bare (111)-oriented rhodium surface, surface Rh atom (bonded to 9 Rh, and to Cl of the adsorbate; level with the adsorbate-free surface's top heavy atom; one of 4 alike) beside reacted SiMe2Cl2 (split into C2H6ClSi (on Rh) and Cl (on Rh)), adsorbate coverage of 1.01 per nm² by r²SCAN ΔSCF on r²SCAN+rVV10 geometries (remark: its lab check passed, but had no case like this; other products may be lower) => Rh 3d5/2 core-level binding energy relative to EF (calibrated against one experimental peak) 306.89 eV, Rh 3d5/2 CLS relative to the substrate component -0.33 eV, initial-state part of BE(Rh 3d5/2) − BE(substrate Rh 3d5/2) -0.39 eV, final-state (screening) contribution to the Rh 3d5/2 binding energy shift from the substrate line 0.06 eV